DFT results

When rhombohedral Zr₉Hf₃O₄ (R32) is calculated with DFT-r2SCAN, the volume is 17.7 Å3/atom. We ran r²SCAN+U on La4Ni3O9 (Cmc21) and found that its net magnetic moment μ is 0.00 μB per atom. We ran DFT-r2SCAN on orthorhombic magnesium tungstate (MgWO₄) (Pbcn) and found that its mass density is 6.68 g/cm3, its energy relative to competing phases is 43 meV atom⁻¹ and its cohesive energy of the solid is 6.12 eV per atom. Experiment gives MgWO4 (P2/c) a density of 6.89 g/cm³. We ran the study of adsorption in HSE06 (starting from r²SCAN's structures) on a (110)-oriented surface of beta-silicon triboride and found that its energy of adsorption of CO from the Heyd–Scuseria–Ernzerhof (HSE06) functional is -1.36 eV. When a (010)-oriented surface of monoclinic Mo₃AlSi₂ON₈H₃ (Cm) is calculated with r²SCAN+D4, the E_surf is 3.38 J m⁻². When AgIn23Sb8S48 (Pm) is calculated with HSEsol, the ΔH_f is -0.53 eV per atom. We ran DFT-r2SCAN on trigonal Ti₂₀SbS₃₆ (P3̄m1) and found that its ΔH_f is -1.50 eV per atom. When chalcopyrite zinc germanium nitride is calculated with TASK, the calculated E_g^dir − E_g (TASK) is 0.00 eV.